compound  space group  theory  result
InAuSb2  P-4m2  SevenNet-l3i5 (machine-learned potential)  average volume per atom 33.6 Å^3/atom
TaNbC2  P4/mmm  DFT-PBE  mean density of states in a window of roughly ±0.2 eV centred on E_F 0.336 states/eV per atom; avg. Fermi velocity v_F 8.659 10⁵ m/s